Computed values

With r2SCAN on r2SCAN+rVV10 geometries, we obtain for intact adsorbed tBuNH2 on OH-terminated α-cristobalite SiO$_2$(101) bearing 4.9 single Si–OH groups per square nanometer (at a coverage of 0.61/nm²) a vacuum-level shift upon adsorption (vs. the adsorbate-free surface) of -0.45 eV. With r2SCAN on r2SCAN+rVV10 geometries, we obtain for intact adsorbed HF on surface-fluorinated ($\bar{1}$11)-oriented monoclinic HfO$_2$ (fluorine areal density 18.3 nm⁻²) (at a coverage of 0.76/nm²) (remark: the surface is metastable, as it has a lower form; a bond of the surface opens) a vacuum-level shift upon adsorption (vs. the adsorbate-free surface) of 0.09 eV. Calculations on intact adsorbed SiH(NMe2)3 on β-Si3N4(0001) with 6.0 NH2 and 6.0 NH per nm² (coverage 0.67 per nm²) with r2SCAN on r2SCAN+rVV10 geometries yield a vacuum-level shift upon adsorption (vs. the adsorbate-free surface) of -0.07 eV.